First-principles data

LaCoC(010) slab (P21/c, #14), t_film = 9.4 Å by HSE12s+SOC => density of states within about 0.2 eV of the Fermi energy 0.233 states/eV per atom
TaRu3Al2 (P4/mmm, #123) by r2SCAN => density of states within about 0.2 eV of the Fermi energy 0.325 states/eV per atom
PtCu2(10-10) slab (P-3m1, #164), t_film = 9.2 Å by TM => density of states within about 0.2 eV of the Fermi energy 0.529 states/eV per atom
Y3PdAl3Si2, (10-10) film, about 12 Å thick (on the ordered crystal's own axes), with La for the outermost Y by PBEsol => density of states within about 0.2 eV of the Fermi energy 0.322 states/eV per atom
Pd2AuCuSn4 (P-3m1, #164) by PBEsol (remark: doubtful) => density of states within about 0.2 eV of the Fermi energy 0.377 states/eV per atom
MnGa3(100) slab (P42/mnm, #136), t_film = 6.2 Å by r2SCAN => density of states within about 0.2 eV of the Fermi energy 0.416 states/eV per atom, spin polarization P close to the Fermi level 21.17 %, largest single-site spin moment (m_max) 4.203 Bohr magnetons
TiNbMoZn(110) slab (P4mm, #99), t_film = 6.9 Å by BEEF-vdW => density of states within about 0.2 eV of the Fermi energy 0.979 states/eV per atom
Hf3TiAs4 (P3m1, #156) by SOGGA => density of states within about 0.2 eV of the Fermi energy 0.302 states/eV per atom
Sc3CoCu2(010) slab (Cmmm, #65), t_film = 13.4 Å by HSE06 => density of states within about 0.2 eV of the Fermi energy 0.491 states/eV per atom
MgTi5 (P-6m2), (11-20) surface, 7.3 Å film by HISS => density of states within about 0.2 eV of the Fermi energy 0.566 states/eV per atom
Mg4Au3In(10-10) slab (R-3m, #166), t_film = 6.8 Å by HISS (remark: doubtful: the cells may differ in a second way, such as a distortion that only some of them made, so their differences needn't come from the stated change) => density of states within about 0.2 eV of the Fermi energy 0.305 states/eV per atom
Hf2CN(110) slab (P4/nmm, #129), t_film = 6.8 Å by r2SCAN+SOC => density of states within about 0.2 eV of the Fermi energy 0.201 states/eV per atom